Computed values

| crystal | symmetry | case | method | remark | result | observed |
|---|---|---|---|---|---|---|
| trigonal ordered AgIn0.5Ga0.5O2 | P-3m1 | - | HSE06 | - | calculated E_g 1.76 eV | - |
| tetragonal BeCdSeTe | P-4m2 | - | PBEsol | - | formation energy per atom -0.44 eV per atom | - |
| orthorhombic C5H3I2N | Fmm2 | - | HSE06+D3(BJ) | - | formation energy per atom 0.05 eV per atom | - |
| orthorhombic Ag2BiIn4SbSe4 | C222 | - | PBEsol | without LO-TO splitting | ω_max(Γ) 190 cm^-1 | - |
| tetragonal Al2CuNi | P4/mmm | +1% biaxial strain in the (001) plane | LDA | - | mean density of states in a window of roughly ±0.2 eV centred on E_F 0.233 states/eV per atom; mean Fermi velocity ⟨v_F⟩ 9.198 10⁵ m/s; elastic strain energy 1.020 meV per atom; average in-plane stress (σ_xx + σ_yy)/2 (tensile > 0) 1.502 GPa | - |
| MgSiO3 post-perovskite | Cmcm | -3% biaxial strain in the (001) plane | rigid-ion Morse (force field) | - | elastic strain energy 21.46 meV per atom; average in-plane stress (σ_xx + σ_yy)/2 (tensile > 0) -14.00 GPa | - |
| monoclinic Ag2CO3 | - | +0.75% uniaxial strain along [100] | DD-r2SCANH | - | calculated E_g 2.55 eV | unstrained Ag2CO3 (monoclinic, P21/m): band gap = 2.5 eV |
| tetragonal Au3CuGe8Hf4 | I-42m | - | PET-OMat-S (machine-learned potential) | - | V/N 17.7 Å3/atom | - |